Calculated properties

HSE06 gives the zinc–antimony complex (Zn_Si–Sb_Si) in Si (N↑ − N↓ equivalent to 1 μB at q = 0 and 0 μB at q = -1) an acceptor ionization energy (0/−1) of 0.30 eV and a trap depth E_c − E_t (0/−1) of 0.84 eV.

DD-PBE0 on HSE06 geometries predicts that antimony at the hafnium position in HfSiO4 (I41/amd) (charge 0, spin 1/2, about D2d symmetry, nucleus: O with 1 Si at 1.63 Å, 1 Sb at 2.15 Å and 1 Hf at 2.23 Å, 2.15 Å from the atom with the most spin, mean of 4 alike) (remark: this charge is never the stable one; the sign means little, as η is near 1) has an electric quadrupole interaction constant eQV_zz/h of O-17 of 4.09 MHz.